Sn2CuAu in P-31m, -1.2% strain applied along the [1-100] axis; DFT (PBEsol); mean strain normal to the load axis 0.463 %
Zn4SeTe3 in R3m, -0.75% strain applied along the [0001] axis; DFT (PBE); mean strain normal to the load axis 0.173 %
GaIn3N4 in P3m1, +1.6% strain applied along the [0001] axis; DFT (PBE); mean strain normal to the load axis -0.400 %
Pt2NiCuAl5 in P3m1, -1.5% uniaxial strain along [0001]; DFT (PBEsol); mean strain normal to the load axis 0.771 %
VTaLi2O6 in R3, +3% strain applied along the [0001] axis; DFT (PBE); mean strain normal to the load axis -0.599 %
cadmium metastannate in R32, +2.25% strain applied along the [1-100] axis; DFT (PBEsol); mean strain normal to the load axis -0.854 %
ilmenite-type magnesium metastannate in R-3, -0.75% strain applied along the [0001] axis; DFT (PBEsol); mean strain normal to the load axis 0.156 %
Ba3N in P63/mcm, +0.5% strain applied along the [0001] axis; DFT (PBE); mean strain normal to the load axis -0.049 %
Ga2Al2Cu7 in P-6m2, +2% strain applied along the [1-100] axis; DFT (PBE); mean strain normal to the load axis -0.556 %
NiAs-type SnAu, +2% strain applied along the [1-100] axis; DFT (PBE); mean strain normal to the load axis -0.897 %
Pb3C2Ge in P3m1, +4.5% strain applied along the [0001] axis; DFT (PBEsol); mean strain normal to the load axis -1.545 %
kesterite CZTSe in I-4, -0.75% strain applied along the [001] axis; DFT (PBE); mean strain normal to the load axis 0.285 %
Al2LuYO6 in P-3m1, +3.6% strain applied along the [0001] axis; r2SCAN meta-GGA; mean strain normal to the load axis -1.298 %
Sn2Mn3Ti3 in P-6m2, -0.5% strain applied along the [0001] axis; DFT (PBE) (remark: doubtful); mean strain normal to the load axis 0.125 %
Cd4MgSe2Te3 in I-4m2, -0.75% strain applied along the [110] axis; DFT (PBEsol); mean strain normal to the load axis 0.317 %
Ge2Sc2Te5 in P-3m1, +0.75% uniaxial strain along [0001]; rev-vdW-DF2; mean strain normal to the load axis -0.133 %